According to r2SCAN meta-GGA, an O atom (bonded to 2 In and 1 Ga; 2.52 Å from the defect) at an O vacancy holding one H (charge +1; as H on metal; the missing O was bonded to 2 In and 2 Ga; nearest metals Ga at 1.8 Å, In at 2.1 Å, Ga at 2.3 Å, In at 2.5 Å and In at 3.6 Å) in amorphous InGaZnO4 cooled from the melt at 270 K/ps (remark: not checked against measurements; a learned potential made the glass; without the cell's charged background, about 0.2 eV higher per unit of positive charge; with the core hole its sign may differ) has an initial-state O 1s binding energy relative to the average for oxygen in the defect-free film of -0.20 eV and an initial-state chemical shift of the O 1s XPS binding energy from the same atom's defect-free value of 0.15 eV. At the HSE06 ΔSCF on r²SCAN+rVV10 geometries level, a surface O atom (bonded to H and Si, and to Nb of the adsorbate; donating an H bond to O; 0.2 Å below the adsorbate-free surface's top heavy atom) beside intact adsorbed NbCl5 on (101) face of alpha-cristobalite SiO2 carrying 4.9 hydroxyls per square nanometre as single silanols (coverage 0.61 per nm²) (remark: its lab check passed, but had no case like this) shows an O 1s binding energy (referenced to the vacuum level of the adsorbate-free surface, calibrated to one measured line) of 539.09 eV and an O 1s chemical shift referenced to the substrate's own O 1s line of 1.14 eV.